DFT results

Calculations on a defect pair of a boron atom occupying a carbon lattice site and a boron atom occupying a silicon lattice site (B(C)–B(Si)) in 3C-silicon carbide (F-43m) (3C polytype, charge +1, spin 1/2, about Cs symmetry, nucleus: Si with 3 C at 1.85 to 1.88 Å and 1 B at 1.99 Å, 1.99 Å from the atom with the most spin, mean of 2 alike) with hybrid DFT (HSE06) (remark: probably depends on the cell's size; the isotropic part lacks core polarization) yield an isotropic hyperfine constant a(²⁹Si) of 11.1 MHz and an A_dip(²⁹Si) (A∥ = A_iso + 2A_dip) of -12.8 MHz.
With DD-PBE0 on HSE06 geometries, we obtain for a defect pair of gold at a substitutional site and gallium at a substitutional site (Au(Si)–Ga(Si)) in diamond cubic silicon (charge 0, spin 1, about C3v symmetry, nucleus: Si with 4 Si at 2.35 to 2.36 Å, 5.94 Å from the atom with the most spin, mean of 6 alike) (remark: the ground state is unsure; the isotropic part lacks core polarization) an isotropic hyperfine constant a(²⁹Si) of -8.89 MHz and an A_dip(²⁹Si) (A∥ = A_iso + 2A_dip) of -2.19 MHz.